{"compound": "In2GaBSb2As2", "space_group": "Pmm2, orthorhombic", "method": "GGA-PBEsol", "volume [Å³/atom]": 25.4}
{"compound": "Nb3RuCN3", "space_group": "Pm, monoclinic", "system": "with the lattice vectors of Mo3RuCN3", "method": "r²SCAN", "mean distance to the nearest neighbour [Å]": 2.108, "mean distance from the Nb site to its 6 nearest neighbours [Å]": 2.188}
{"compound": "KNa2SbS2Se2", "space_group": "Fmm2, orthorhombic", "method": "r2SCAN+D3(BJ)-ATM", "volume [Å³/atom]": 26.3}
{"compound": "HgInBiSe", "space_group": "R3m, rhombohedral", "method": "HSE", "remark": "doubtful: it includes the strain energy of another functional's geometry", "energy of formation [eV/atom]": -0.19}
{"compound": "WMoO6", "space_group": "R3m, rhombohedral", "system": "at 8 gigapascals", "method": "revPBE0", "calculated smallest direct gap [eV]": 4.155}
{"compound": "TiVSn2O8", "space_group": "Immm", "method": "MS-B86bl", "largest spin moment on one atom [μB]": 1.005}
{"compound": "Ca2SiTe4", "space_group": "I-42m", "method": "GGA-PBEsol", "mean electron mass [m_e]": 0.62}
{"compound": "w-BN", "expt.": "BN (hexagonal, P63/mmc): band gap = 5.97 eV (bulk)", "method": "HSE", "calculated band gap [eV]": 6.54}
{"compound": "Nb6Pt3CuNi2", "space_group": "C2/m", "method": "GGA-PBEsol", "lowest optical phonon at the zone centre (negative if imaginary) [cm⁻¹]": 86.35}
{"compound": "YBiO2I2", "space_group": "P4mm, tetragonal", "method": "HLE17", "hole mass (harmonic mean over directions) [m_e]": 0.798}
{"compound": "In2GaN3", "space_group": "P-3m1, trigonal", "system": "uniaxial [0001] strain of -0.75%", "method": "PBEsol0", "calculated band gap [eV]": 2.13}
{"compound": "BeMg4SSe4", "space_group": "R3m, rhombohedral", "method": "GGA-PBEsol", "calculated band gap [eV]": 2.51}
{"compound": "TiAuZn4", "space_group": "P6/mmm, hexagonal", "method": "PBEsol+DMFT", "calculated band gap [eV]": 0.00}
{"compound": "CsRbMg2Bi2", "space_group": "P4mm, tetragonal", "method": "HISS+SOC", "volume [Å³/atom]": 37.5}
{"compound": "Ga5Al2As4Sb3", "space_group": "R3m, rhombohedral", "method": "GGA-PBEsol", "bulk modulus [GPa]": 60}
{"compound": "GeS", "space_group": "P3m1, trigonal", "system": "+1% (0001) biaxial strain", "method": "PBEsol on HSE06 bands+SOC", "electron mobility at 300 K (mean over directions) [cm²/(V s)]": 88.44, "electron mobility at 300 K (in the strained plane, on average) [cm²/(V s)]": 99.28}